* Ta$_{2}$MnFeIr$_{2}$Zn$_{2}$ (P-4m2, No. 115): r2SCAN resistivity times mean free path along worst axis 33.0 ×10⁻¹⁶ Ω m², spin polarisation of current 20 %
* Mn$_{3}$Ni$_{12}$Ga (P4/mmm, No. 123): r2SCAN resistivity times mean free path along worst axis 19.4 ×10⁻¹⁶ Ω m², spin polarisation of current 45 %